DFT results

HISS run on dangling bond on a Ge atom back-bonded to three Ge atoms, with Cl added, near the interface between HfO2 and Ge(001), in the germanium layer, 0.6 Å away from interface 2 with HfO2, bottom (001) face (remark: one site in one model; shallow levels aren't counted; a lower structure may be missing; the passivant also bonds to other atoms; includes a wider rearrangement of the stack) finished: most stable charge state over the full Ge bandgap = 0.00 e
HISS run on trivalent germanium defect (bonded to two Ge and one O) capped with F near the (001) Ge/GeO2 interface, z = 0.8 Å into Ge, with z = 0 at interface 1 (remark: one site in one model; shallow levels aren't counted; a lower structure may be missing) finished: most stable charge state over the full Ge bandgap = 0.00 e
HISS run on trivalent germanium defect (bonded to two Ge and one O) capped with F near the (001) Ge/Al2O3 interface, in the germanium layer, 0.2 Å away from interface 2 with Al2O3, bottom (001) face (remark: one site in one model; shallow levels aren't counted; a lower structure may be missing) finished: most stable charge state over the full Ge bandgap = 0.00 e